Crystal; System; Method; Remark; lg of the substrate-to-substrate uptake rate ratio, W(110) divided by Si3N4, T = 150 °C; lg of the substrate-to-substrate uptake rate ratio, W(110) divided by Si3N4, T = 250 °C; lg of the substrate-to-substrate uptake rate ratio, W(110) divided by Si3N4, T = 350 °C
adsorbate-free W(110) against non-crystalline Si3N4 with 4.3 NH2 and 4.3 NH per square nanometre; "initial uptake of Mo(CO)6 after the inhibitor benzenethiol (100 Pa; a layer with a one-molecule gap in each cell wherever it stays), precursor at 10 Pa"; transition-state theory on rev-vdW-DF2//r²SCAN+rVV10 (no better than guessing on published processes); "this method missed its lab check on sticking probabilities; first steps on ideal surfaces, not a film's selectivity; one patch of a glass that a learned potential made; the slab has a lower form; this approach missed its lab check on selectivity; uptake on W(110) may be too high"; 13.2; 11.5; 10.3